Computed values

Task: estimate the PBE result for YScO3 (P63/mmc) (+1.5% biaxial strain in the (0001) plane) (remark: doubtful).
Answer: reciprocal of the direction-averaged inverse hole effective mass 1.402 m₀

Task: estimate the r²SCAN result for Al1 B2 In1 N4 (P3m1).
Answer: reciprocal of the direction-averaged inverse hole effective mass 0.853 m₀

Task: estimate the LDA result for Al2 Ga1 In1 S6 (R3) (+2.4% (11-20) biaxial strain) (remark: doubtful).
Answer: reciprocal of the direction-averaged inverse hole effective mass 0.600 m₀

Q: What does TPSS give for La1 Na1 O6 Ti2 (P4/mmm) (remark: doubtful)?
A: The reciprocal of the direction-averaged inverse hole effective mass is 1.225 m₀.

Task: estimate the r²SCAN result for Bi2 Ge2 Se1 Te4 (Cm) (+1% (001) biaxial strain).
Answer: reciprocal of the direction-averaged inverse hole effective mass 0.117 m₀

Task: estimate the AM05 result for ordered Sn$_{0.5}$Si$_{0.5}$O$_2$ (P2) (at the lattice parameters of TiSiO$_4$) (remark: doubtful).
Answer: reciprocal of the direction-averaged inverse hole effective mass 5.438 m₀

Q: What does r²SCAN give for Cu2 S4 Ti1 Zn1 (Pmn2$_1$)?
A: The reciprocal of the direction-averaged inverse hole effective mass is 0.938 m₀ and the energy per atom referenced to the I-42m structure is 3.34 meV per atom.

Q: What does LDA give for O9 Te1 W2 (Imma) (ordered, space group Imma, 67% unlike pairs) (remark: doubtful)?
A: The reciprocal of the direction-averaged inverse hole effective mass is 1.746 m₀.